Ta2Co in I4/mcm, no. 140 was studied in PBEsol+SOC, where its resistivity rise at 300 K equals 0.36 % per K, its resistivity at 77 K equals 8.4 μΩ cm, its resistivity of 8nm wire along best of three axes at 300 K equals 64 μΩ cm, its current weighted mean free path at 300 K equals 3.0 nm, its Drude lifetime at 300 K equals 8.4 fs and its electronic thermal conductivity by Wiedemann Franz at 300 K equals 14 W/(m K).
PdAsS in P2_13, no. 198 was studied in DFT-r2SCAN, where its resistivity rise at 300 K equals 0.38 % per K, its resistivity at 77 K equals 6.7 μΩ cm, its current weighted mean free path at 300 K equals 6.3 nm, its Drude lifetime at 300 K equals 10 fs, its electronic thermal conductivity by Wiedemann Franz at 300 K equals 14 W/(m K) and its plasma energy equals 3.0 eV.